Calculated properties

PET-OMAD-S (machine-learned potential) run on trigonal HfZrTiSe₆ in P3m1, No. 156, niobium substitutional on zirconium (NbZr), 1 in every 4 substituted (remark: doubtful: it includes the strain energy of another functional's geometry) finished: energy of substitution = 1.6 eV